crystal	symmetry	system	theory	remark	Seebeck coefficient S at T = 300 K and doping concentration 1e+18 cm⁻³ [uV/K]	Seebeck coefficient S at T = 300 K and doping concentration 1e+19 cm⁻³ [uV/K]	Seebeck coefficient S at T = 300 K and doping concentration 1e+20 cm⁻³ [uV/K]	Seebeck coefficient S at T = 300 K and doping concentration 1e+21 cm⁻³ [uV/K]
Na2PdH2	I4/mmm	electron transport	HSE06 with spin–orbit coupling	-	-31	-31	-33	-22
K2Cd(SeO3)2	R-3m	holes	r²SCAN with spin–orbit coupling	The holes are so heavy that they may hop rather than move in bands, which the calculation assumes	794	595	397	195